Task: estimate the r²SCAN+rVV10 result for a C atom (in a molecule with no bond to the surface; bonded to 2 H, O and C) of intact adsorbed BuOH on α-cristobalite SiO₂(101) surface with 4.9 single silanol groups per nm² (areal coverage of 0.61 per square nanometer).
Answer: length of the C–H bond 1.09 angstrom, length of the C–O bond 1.44 angstrom, C–C bond length 1.52 angstrom and vertical offset Δz from the highest non-H atom of the pre-adsorption surface 2.3 angstrom